Calculated properties

Calculations on Ag on the Re site (Ag_Re) in Re₂C [P6₃/mmc] (with 25% silver) with r2SCAN meta-GGA (remark: doubtful) yield a relative change in mean atomic volume of 5.604 %.
With r2SCAN meta-GGA, we obtain for Cu on the Fe site (Cu_Fe) (site 3 of 3) in Fe₇Ru [P6̄m2] (1 of 21 replaced) (remark: doubtful) a relative change in mean atomic volume of 20.60 %.
Calculations on Pb substituting for Na in TlNaF2 [R-3m] (1 in 7) with DFT (PBEsol) (remark: doubtful) yield a relative change in mean atomic volume of 3.803 %.
Calculations on Nb substituting for Mo in WMoO6 [P4cc] (1 in 4) with DFT (PBEsol) (remark: doubtful) yield a relative change in mean atomic volume of 4.937 %.
With rev-vdW-DF2, we obtain for As on the Se site (As_Se) (site 2 of 3) in ordered PdSe₁.₅S₀.₅ [Pc] (with 16.7% arsenic) (remark: doubtful) a relative change in mean atomic volume of -7.559 %.
With rev-vdW-DF2, we obtain for vanadium on the Ta site in CrTaSe₄ [P6̄m2] (1 of 4 replaced) (remark: doubtful) a relative change in mean atomic volume of -1.075 %.
With r2SCAN meta-GGA, we obtain for Zr on the Hf site (Zr_Hf) (site 1 of 3) in Hf₅TiN₆ [P4/mmm] (with 20% zirconium) (remark: doubtful) a relative change in mean atomic volume of 0.875 %.
With r2SCAN meta-GGA, we obtain for As on the S site (As_S) in Li₃NbS₄ [P4̄3m] (with 6.25% arsenic) (remark: doubtful) a relative change in mean atomic volume of 0.578 %.
With DFT (PBE), we obtain for Bi on the Sn site (Bi_Sn) in PbSnSeTe [R3m] (1 of 7 replaced) (remark: doubtful: the cells may differ in a second way, such as a distortion that only some of them made, so their differences needn't come from the stated change) a relative change in mean atomic volume of -0.784 %.
With r2SCAN meta-GGA, we obtain for Ga on the Si site (Ga_Si) (site 3 of 4) in ordered Sn₀.₁₂₅Si₀.₈₇₅ [P4̄m2] (with 14.3% gallium) (remark: doubtful) a relative change in mean atomic volume of 1.986 %.
With DFT (PBE), we obtain for Zn on the Tl site (Zn_Tl) in MgTlH₃ [Pm3̄m] (1 of 8 replaced) (remark: doubtful) a relative change in mean atomic volume of -2.135 %.
With DFT (PBE), we obtain for Mn on the Mo site (Mn_Mo) (site 2 of 2) in Mo₃CrN₄ [P6̄m2] (1 of 12 replaced) (remark: doubtful) a relative change in mean atomic volume of -0.722 %.
Calculations on Au on the Al site (Au_Al) (site 6 of 6) in IrAl₅Cu [P6̄m2] (with 10% gold) with DFT (PBE) (remark: doubtful) yield a relative change in mean atomic volume of 1.473 %.
Calculations on Sn on the Ga site (Sn_Ga) in Cu₂InGaO₄ [P3̄m1] (1 of 4 replaced) with DFT (PBE) (remark: doubtful) yield a relative change in mean atomic volume of 3.808 %.
Calculations on W on the I site (W_I) in AgIO₃ [P6₃] (with 25% tungsten) with r2SCAN meta-GGA yield a relative change in mean atomic volume of -4.471 %.
Calculations on Sb substituting for Ge (site 1 of 4) in Ge4SSe3 [Pm] (25% Sb) with rev-vdW-DF2 (remark: doubtful) yield a relative change in mean atomic volume of 2.319 %.